## W (110), bare, reaction HfCp2Cl2 → Hf(C5H5)2Cl* + Cl* (HfCp2Cl2 = dichlorobis(cyclopentadienyl)hafnium) at a full inhibitor layer of butanethiol (bound by BuSH → C4H9S* + ½ H2; 6.1 per nm²), less one molecule per cell,, 1.48 nm² cell, gas at 10 Pa
transition-state theory on optB88-vdW//r2SCAN+rVV10 results
remark: not checked against measurements; a product has no bond to the surface, and might desorb; from a constrained structure, not a true saddle; its electronic state is in doubt; the reference layer relaxed to a lower form; with estimated vibrations
log10 of the rate constant of the reverse reaction in s⁻¹ at 250 °C: 9.7

## pristine (100) surface of TiN, reaction C4H11O3Si* + H2 → Si(nBu)(OH)3 + H* at a full inhibitor layer of butyltrihydroxysilane (bound by Si(nBu)(OH)3 → SiC4H11O3* + ½ H2; 5.6 per nm²), 1.78 nm² cell, gas at 10 Pa
transition-state theory on optB88-vdW//r2SCAN+rVV10 results
remark: r2SCAN+rVV10 missed its lab check on layers' densities and losses; a higher saddle may lie on the way
log10 of the net rate per site in s⁻¹ at 150 °C, for this reaction in the absence of competing ones: -32.1
log10 of the net rate per site in s⁻¹ at 250 °C, for this reaction in the absence of competing ones: -25.4
log10 of the net rate per site in s⁻¹ at 350 °C, for this reaction in the absence of competing ones: -20.8
log10 of the net rate per site in s⁻¹ at 450 °C, for this reaction in the absence of competing ones: -17.4